Computed values

1. roquesite (InCuS2), (110) surface plane, 9.9 Å thick film: PBE+D3 EA 4.48 eV [observed: InCuS2 (chalcopyrite, I-42d): electron affinity 4.04 eV]
2. C15b Laves phase SnCu4Mg: LAK density of states N(E) averaged over approximately EF ± 0.4 eV 0.183 states/eV per atom
3. Na2SO4 (space group Cmcm), neutral Na vacancy (4-fold site), 28-atom cell: DFT-PBEsol average displacement of first-nearest-neighbor atoms away from the defect site 0.055 Å, largest host-atom relaxation distance 0.123 Å
4. Ge2SiN4 (space group I-42d), In substituting for Ge, 12.5% In: DFT-PBEsol total spin magnetic moment of the cell 1 Bohr magnetons, maximum site-projected spin moment 0.101 Bohr magnetons
5. Ag2La (space group Imma, #74): DFT-PBEsol formation energy from the elements -0.28 eV atom⁻¹
6. MoWN (space group I41md, #109), (110) surface plane, 4.5 Å thick film: DFT-PBE (remark: doubtful: it includes the strain energy of another functional's geometry) surface energy σ 2.75 J/m^2
7. zinc-blende AlP (space group F-43m): PET-OMat-S (machine-learned potential) volume 20.9 Å³ per atom
8. MgZn3F8 (space group Immm): SevenNet-l3i5 (machine-learned potential) speed of sound (shear waves, polycrystal) 2.915 km/s, θD^el 425.2 K
9. ordered HfSi0.25Ge0.75O4 (space group P-43m, #215): r2SCAN0 calculated bandgap energy 7.26 eV
10. PtSeTe (space group P3m1), Fe substituting for Pt, 1 in 9: DFT-PBE (remark: doubtful) density of states N(E) averaged over approximately EF ± 0.4 eV 0.400 states/eV per atom
11. Ge5SiN8 (space group I-4), neutral N interstitial, 28-atom cell, from the pure elements: DFT-PBEsol ΔEf 3.77 eV
12. ordered Hf0.25Zr0.75 (space group P63/mmc, #194), (0001) surface plane, 5.1 Å thick film: PET-MAD-S 1.6 (machine-learned potential) surface energy σ 1.70 J/m^2
13. ordered SnTe1.5Se0.5, freestanding sheet: DFT-PBEsol calculated bandgap energy 0.00 eV
14. WSSe (space group Cm, #8), freestanding sheet, 1-layer slab: PBE+D3(BJ) cleaving energy 0.55 J/m^2
15. ordered WS1.25Se0.25Te0.5 (space group Cm, #8): vdW-DF-cx (remark: doubtful: it includes the strain energy of another functional's geometry) formation energy from the elements -0.72 eV atom⁻¹
16. SnSi3 (space group R3m), Sb substituting for Si (next to 3 Si and 1 Sn), 1 in 21: DFT-PBEsol lattice parameter along the a axis 4.070 Å, cell parameter along the c axis 19.89 Å, mean dopant–neighbour distance over the 4 closest atoms 2.713 Å, ΔV_atom/V_atom 1.961 %
17. ordered Ge0.5Si0.5O2 (space group I-4, #82), Ga_{Ge}, 1 of 5 replaced: DFT-PBE lattice parameter along the a axis 5.049 Å, cell parameter along the c axis 7.606 Å, mean dopant–neighbour distance over the 4 closest atoms 1.839 Å, ΔV_atom/V_atom 2.344 %
18. Sn2GeSeTe2 (space group P3m1, #156), (11-20) surface plane, 6.4 Å thick film: HSE06@PBE calculated bandgap energy 0.88 eV
19. wurtzite ZnSe (space group P63mc, #186): DFT-PBEsol (remark: doubtful: it includes the strain energy of another functional's geometry) formation energy from the elements -0.65 eV atom⁻¹ [observed: ZnSe (F-43m): formation enthalpy -163 kJ/mol, or -0.8447 eV/atom (298 K)]
20. GaAlIn4As6 (space group Cm, #8): DFT-PBE calculated minimum direct band gap 0.161 eV
21. Ni3Pb2S2 (space group R-3m), under -1.5% of biaxial strain in the (0001) plane: DFT-PBEsol lattice parameter along the a axis 5.467 Å, cell parameter along the c axis 13.70 Å [observed: unstrained Ni3Pb2S2 (shandite (β), R-3m): a = 5.576, c = 13.658 Å (298 K)]
22. ZrBaTe6 (space group Amm2, #38): MACE-MPA-0 (machine-learned potential) (remark: doubtful: it includes the strain energy of another functional's geometry) formation energy from the elements -0.68 eV atom⁻¹
23. Ta2W2Mo3 (space group C2/m), (110) surface, 4.4 Å film: PET-OMAD-S (machine-learned potential) surface energy σ 3.23 J/m^2
24. NbZrBSi (space group R3m, #160), (11-20) surface plane, 5.1 Å thick film: WC workfunction 3.73 eV